{"formula": "Ag2MgSiTe4", "sg": "I-42m, no. 121", "xc": "PET-MAD-S 1.6+D3(BJ) (machine-learned potential)", "K_0 [GPa]": 46}
{"formula": "PtY2Zn3", "sg": "Pmm2, no. 25", "case": "substitutional aluminum on the zinc site (next to 2 Pt and 1 Zn), 1 of 24 replaced", "xc": "PET-OMat-S (machine-learned potential)", "ΔE_sub [eV]": -0.28}
{"formula": "HInK", "sg": "R-3m, no. 166", "case": "neutral potassium vacancy, vs. pure elements, 24 atoms/cell", "xc": "r2SCAN", "defect formation enthalpy ΔH_f [eV]": 1.12}
{"formula": "barium chromate(VI)", "sg": "I41/amd, no. 141", "case": "(110) surface, 11.1 Å thick film", "xc": "PBEsol", "surface energy per unit area [J m⁻²]": 0.34}
{"formula": "BaCd2Cs2Se4", "sg": "C2/m, no. 12", "case": "substitutional sulfur on the selenium site (3-fold site), 1 of 12 replaced", "xc": "MS1", "remark": "doubtful: it includes the strain energy of another functional's geometry", "ΔE_sub [eV]": 0.06}
{"formula": "Mg4Zn3(10-11)", "sg": "P63/m, no. 176", "case": "7.7 Å thick film", "xc": "HSE06", "work function φ [eV]": 3.41}
{"formula": "Co3Cu3Ta2(010)", "sg": "Cm, no. 8", "case": "5.4 Å thick film", "xc": "r2SCAN", "work function φ [eV]": 4.49}
{"formula": "Ag4Pd5Pt", "sg": "P4/mmm, no. 123", "case": "neutral oxygen interstitial, 40 atoms/cell", "xc": "r2SCAN", "max. displacement of host atoms [Å]": 0.218}
{"formula": "low-cristobalite AlPO4", "sg": "C2221", "case": "Pb substituting for Al, 1 in 4", "xc": "PBEsol", "total spin magnetic moment of the cell [Bohr magnetons]": 1, "maximum spin magnetic moment on a single atom [Bohr magnetons]": 0.213}
{"formula": "Ir3Pt(11-20)", "sg": "R-3m, no. 166", "case": "4.1 Å thick film", "xc": "HSE06", "density of states N(E) averaged over approximately E_F ± 0.2 eV [states/eV per atom]": 0.919}
{"formula": "CsIn2KPb2", "sg": "P4mm, no. 99", "case": "neutral cesium antisite on the potassium site, 24 atoms/cell", "xc": "r2SCAN+rVV10", "remark": "doubtful", "density of states N(E) averaged over approximately E_F ± 0.4 eV [states/eV per atom]": 0.182}
{"formula": "Ru3Rh3Co", "sg": "R3m", "case": "(11-20) surface, 5.3 Å film", "xc": "SOGGA", "density of states N(E) averaged over approximately E_F ± 0.2 eV [states/eV per atom]": 1.504, "spin polarization ratio near the Fermi energy [%]": -10.76, "maximum spin magnetic moment on a single atom [Bohr magnetons]": 1.954}